Computed values

a mean-field microkinetic model on r2SCAN+rVV10//rev-vdW-DF2 (worse than guessing on published processes) run on three-step thermal ALD of Ni2Al3 with Ni(CO)4, Al(CH3)3 and H2 pulses, in that order, on Al-terminated Ni2Al3(10-11), doses: 10 Pa for 2 s then 100 Pa for 10 s then 100 Pa for 10 s, with 5 s purges (remark: this model missed its lab check; growth from the precursor alone may be false; the model has no sink for the precursor's carbon, so any that stays limits growth; saturation is unsure, as dense layers rebuild the surface; no growth of Ni2Al3, with solid C favoured; that may be false, as this functional puts deposition too far uphill; the co-reactant alone keeps depositing its own metal; a gap in growth may be false, as a full layer can jam in the model) finished: net areal density of Al atoms added per cycle at 300 °C = 0.76 atoms/nm², net areal density of Ni atoms added per cycle at 300 °C = 0.00 atoms/nm²
a mean-field microkinetic model on optB88-vdW//rev-vdW-DF2 (worse than guessing on published processes) run on thermal ALD of CuAl on Al/Cu-terminated η2-CuAl(001) (axes b < c < a) from Cu(P(CH3)3)Cp, then AlCl3, then H2, doses: 10 Pa for 2 s then 100 Pa for 10 s then 100 Pa for 10 s, with 5 s purges (remark: this model missed its lab check; the precursor already loosens a ligand as it lands; the model has no sink for the precursor's carbon, so any that stays limits growth; saturation is unsure, as dense layers rebuild the surface; self-limited growth, off the film's composition, with solid C favoured) finished: net areal density of Al atoms added per cycle at 300 °C = 0.00 atoms/nm², net areal density of Cu atoms added per cycle at 300 °C = 0.59 atoms/nm², net areal density of Al atoms added per cycle at 400 °C = 0.00 atoms/nm², net areal density of Cu atoms added per cycle at 400 °C = 2.6 atoms/nm²